{"compound": "Ga2TiCd", "space_group": "P4/mmm", "method": "GGA-PBEsol", "elastic modulus C33 [GPa]": 187.8, "elastic modulus C44 [GPa]": 47.66, "isotropic Poisson ratio (VRH)": 0.279, "aggregate compressional wave velocity V_P [km s⁻¹]": 4.830, "polycrystalline transverse sound velocity [km s⁻¹]": 2.674, "Debye temperature from elastic wave velocities [K]": 349.4}
{"compound": "MgP2", "space_group": "I4122", "method": "r²SCAN", "elastic modulus C33 [GPa]": 108.0, "elastic modulus C44 [GPa]": 33.41, "isotropic Poisson ratio (VRH)": 0.286}